Calculated properties

We ran LDA on Ge substituting for Bi (6-fold site) in laitakarite (Bi4Se3) (space group R-3m) (1 in 16) and found that its substitution energy is 0.39 eV.
We ran PBEsol on Ge substituting for Ga (site 2 of 3) in Ga3AlAs2Sb2 (space group P1) (1 in 12) and found that its substitution energy is 0.91 eV.
We ran r2SCAN on a lanthanum-on-strontium substitution (La_Sr) in BaSrAl₄ (space group #216) (1/4 substitution) and found that its substitution energy is -0.79 eV.
When a palladium-on-copper substitution (Pd_Cu) in SrPt₂CuGa (space group #119) (1/5 substitution) is calculated with r2SCAN, the substitution energy is 0.01 eV.
We ran BEEF-vdW on an yttrium-on-lanthanum substitution (Y_La) in CaLaFe₂O₆ (space group #31) (1/4 substitution) (remark: doubtful: it includes the strain energy of another functional's geometry) and found that its substitution energy is 0.25 eV.
We ran PET-MAD-S 1.6 (machine-learned potential) on an aluminum-on-tin substitution (Al_Sn) in Zr₅Sn₃ (space group #193) (1/12 substitution) and found that its substitution energy is 0.55 eV.
When As substituting for P (site 7 of 7) in In5Al3P7Sb (space group Pm) (1 in 14) is calculated with r2SCAN, the substitution energy is 0.03 eV.
When a manganese-on-zinc substitution (Mn_Zn) in Zn₂AlTe₄ (space group #111) (1/8 substitution) is calculated with r2SCAN+rVV10, the substitution energy is -0.23 eV.
We ran r2SCAN+D3(BJ) on a phosphorus-on-oxygen substitution (P_O) (next to 1 Ca, 1 Te and 1 Zr) in CaZr₂TeO₈ (space group #65) (1/16 substitution) and found that its substitution energy is 5.85 eV.
We ran optB88-vdW on a zirconium-on-palladium substitution (Zr_Pd) in NiAs-type PdTe (1/16 substitution) (remark: doubtful: it includes the strain energy of another functional's geometry) and found that its substitution energy is -0.87 eV.
We ran r2SCAN on an yttrium-on-calcium substitution (Y_Ca) in Ca₂Cu₃O₅ (space group #65) (1/8 substitution) and found that its substitution energy is -2.10 eV.
We ran r2SCAN-L on a vanadium-on-titanium substitution in Ti₂Ir₆B (space group #225) (1/8 substitution) and found that its substitution energy is 1.72 eV.
We ran r2SCAN on Sb substituting for N in Ga4NPAs2 (space group Pmm2) (1 in 4) and found that its substitution energy is -0.19 eV.
We ran rVV10 on a selenium-on-tellurium substitution (Se_Te) in UAsTe (space group #129) (1/8 substitution) (remark: doubtful: it includes the strain energy of another functional's geometry) and found that its substitution energy is -0.74 eV.
When Zn substituting for Ga in KGaSb4 (space group Pnma) (1 in 8) is calculated with SOGGA (remark: doubtful: it includes the strain energy of another functional's geometry), the substitution energy is 0.68 eV.
When a tantalum-on-zirconium substitution (Ta_Zr) in YZr₃N₄ (space group #221) (1/12 substitution) is calculated with PBEsol, the substitution energy is 1.84 eV.